With r²SCAN+rVV10, we obtain for CsYCdBr6 in P312, trigonal a bulk modulus of 14 GPa. Calculations on CuSb2S4 in Fd-3m, cubic with DFT-r2SCAN yield an interband ε2 (3 eV) of 17 and an interband ε2 (5 eV) of 9.0. Calculations on Y3Ga11 in Immm, orthorhombic with DFT-r2SCAN yield a shear modulus of 31.3 GPa, a Young's modulus of 82.5 GPa, a Poisson ratio of 0.32, a density of 6.49 g/cm³, a hydrostatic bulk modulus of 76.4 GPa and a universal anisotropy index of 1.1. With DFT-r2SCAN, we obtain for Ni4Ir2Pt3 in C2/m, monoclinic a site moments (Ir) of 0.53 μB. Calculations on Sb2OTe2 in C2/m with r²SCAN+rVV10 yield a volume of 27.7 Å³/atom. Calculations on C13H14BClN4O4 in P-1, triclinic with r²SCAN with spin–orbit coupling yield a r2SCAN gap with the coupling of 3.55 eV. With DFT-r2SCAN, we obtain for Lu2Os2Si2C in C2/m a permittivity at 633 nm (ε1) of 6.5 and a permittivity at 633 nm (ε2) of 16. Calculations on La8GeAs3Te4 in R-3m, rhombohedral with r²SCAN+rVV10 yield a width of hyperbolic range of 0.00 eV and a mean interband ε2 from 800 to 2500 nm of 2.3. With DFT-r2SCAN, we obtain for La3Ga2Sn3 in Cmcm, orthorhombic a mean Bader basin volume (La) of 24.7 Å³, a mean Bader basin volume (Ga) of 25.7 Å³ and a mean Bader basin volume (Sn) of 31.4 Å³. With DFT-r2SCAN, we obtain for PbAuO2 in P-1 a mean Bader charge (Pb) of 1.33 e, a mean Bader charge (Au) of 0.74 e and a mean Bader charge (O) of -1.04 e. With DFT-r2SCAN, we obtain for La2Pt4Ga3P in P-4m2, tetragonal a mean Bader charge (La) of 1.67 e, a mean Bader charge (Pt) of -1.11 e, a mean Bader charge (Ga) of 0.47 e and a mean Bader charge (P) of -0.28 e. With r²SCAN shifted to the HSE06 gap, we obtain for palmierite-type Ba3Nb2O8 in R-3m, rhombohedral a refractive index at long wavelengths of 1.92, an electronic permittivity of 3.68, a refractive index at 589 nm of 1.95, a birefringence at long wavelengths of 0.023, a birefringence at 589 nm of 0.023 and a Abbe number of 39.